First-principles data

Within r2SCAN meta-GGA, rhombohedral MgAl3SbO8 [#166] is found to have a formation energy of -2.59 eV per atom.